Calculated properties

According to r2SCAN on HSE06 geometries, the (Te_P–O_P) defect complex in zinc blende GaP (spin-1/2 center with charge +1 and roughly C1 symmetry) (remark: this charge is never the stable one) has a total gallium spin population of 0.59 electrons, a total oxygen spin population of 0.10 electrons, a total phosphorus spin population of 0.30 electrons and a total tellurium spin population of 0.01 electrons.
According to DD-PBE0 on HSE06 geometries, the (Mg_Ga–Hf_Ga) defect complex in monoclinic Ga₂O₃ (q = +1, S = 1/2, 6-fold and 6-fold coordinated Ga sites with mean O–Ga distances of 2.00 and 2.00 Å, approximate C1 symmetry) has a total gallium spin population of -0.01 electrons, a total hafnium spin population of 0.00 electrons, a total magnesium spin population of 0.00 electrons and a total oxygen spin population of 1.02 electrons.
According to r2SCAN on HSE06 geometries, Si on Ga's site next to interstitial N in wurtzite GaN (P63mc) (charge +1, spin 1/2, about Cs symmetry) has a total gallium spin population of 0.02 electrons, a total nitrogen spin population of 0.95 electrons and a total silicon spin population of 0.03 electrons.